Computed values

We ran HSE06 hybrid DFT on a F dopant on an O site (FO) (3-fold site) in β-cobalt sulfate (1/32 substitution) (remark: not the ground state; doubtful: it includes the strain energy of another functional's geometry) and found that its substitution energy E_sub is 2.68 eV.
Experimentally, Ga0.75Al0.25As (alloy, F-43m) has a band gap of 1.81 eV (film, 300 K, direct, reflectivity). When Si substituting for Ga (site 1 of 2) in Ga3AlAs4 (P-4m2) (8.33% Si) is calculated with r2SCAN meta-GGA, the calculated maximum gap around the Fermi energy is 1.117 eV and the calculated gap between the highest occupied and lowest unoccupied levels is 0.000 eV.
We ran HSE06 hybrid DFT on the (100) surface of Ba2CaB2S6 (C2/m) (9.9 Å film) and found that its ionization potential is 4.89 eV.
We ran r2SCAN meta-GGA on a C dopant on an O site (CO) (3-fold site) in palladium silver oxide PdAgO₃ (No. 65) (1/18 substitution) and found that its substitution energy E_sub is 3.63 eV.
We ran r2SCAN+SOC on a neutral Mg interstitial in MgSc2In (Pmmm) (32-atom cell, from the pure elements) (remark: doubtful: it includes the strain energy of another functional's geometry) and found that its formation energy E_f is 2.87 eV.
When neutral antisite Zr on the Ti sublattice (ZrTi) in a sheet of ordered Zr₀.₂₅Ti₀.₇₅Se₂ (calculated in a cell of 36 atoms) is calculated with HSE06 hybrid DFT, the ionization potential is 5.62 eV.
We ran HSEsol on a (101̄1)-oriented slab of Mg-Pd-Ga compound MgPd₆Ga₈ (thickness ≈ 12 Å, indices referred to the ordered cell, Al substituted for the outermost Ga) and found that its workfunction is 4.49 eV.
We ran HSE06 hybrid DFT on Ga₂NP(110) surface (No. 26) (9.1 Å thick film) and found that its conduction band minimum below the vacuum level is 3.60 eV.
When YRu₂CP(100) surface (No. 63) (3.7 Å thick film) is calculated with optB88-vdW (remark: doubtful: it includes the strain energy of another functional's geometry), the surface energy σ is 1.98 J/m².
We ran r2SCAN meta-GGA on the Hf-Ag-Pd-Cu compound Hf₄Ag₃PdCu₄ (No. 107) and found that its bulk modulus B0 is 145 GPa.
When a (001) slab of Ta-Nb-W compound Ta₅NbW₆ (No. 71) (6.8 Å thick film) is calculated with DFT-LDA, the electronic DOS in a window of about ±0.2 eV centered on the Fermi energy is 0.918 states/eV per atom.
When a Cl dopant on a N site (ClN) (site 5 of 8) in chromium titanium niobium nitride Cr₂TiNbN₄ (No. 1) (1/16 substitution) is calculated with HSE06 hybrid DFT, the electronic DOS in a window of about ±0.4 eV centered on the Fermi energy is 0.215 states/eV per atom, the spin polarization around the Fermi energy is -8.04 %, the net μ_spin per cell is 0.373 Bohr magnetons and the maximum local spin moment is 2.709 Bohr magnetons.
We ran HSEsol on a (001) slab of calcium zinc phosphide CaZnP (No. 12) (12.5 Å thick film) and found that its ionization potential is 3.13 eV.
When ZrSnPt3Se10 (P3m1) is calculated with r2SCAN+D3(BJ), the electronic DOS in a window of about ±0.4 eV centered on the Fermi energy is 0.135 states/eV per atom.
When an Al dopant on a Fe site (AlFe) (site 1 of 2) in Fe-Co-Ni compound Fe₄CoNi₁₅ (No. 123) (25% Al substitution) is calculated with r2SCAN meta-GGA, the lattice constant a is 3.510 Å, the c is 17.57 Å, the mean dopant-site bond length (CN = 12) is 2.496 Å and the volumetric strain based on volume per atom is 0.274 %.
When a neutral Cu interstitial in La2PoH4 (R-3m) (49-atom cell, from the pure elements) is calculated with r2SCAN+rVV10, the formation energy E_f is 1.52 eV.